We ran rev-vdW-DF2 on tetragonal In2PBi (I-42d) (remark: doubtful: it includes the strain energy of another functional's geometry) and found that its formation enthalpy is -0.04 eV per atom.

When monoclinic ScBiO3 (C2/m) is calculated with SevenNet-0+D3(BJ) (machine-learned potential), the formation enthalpy is -2.48 eV per atom.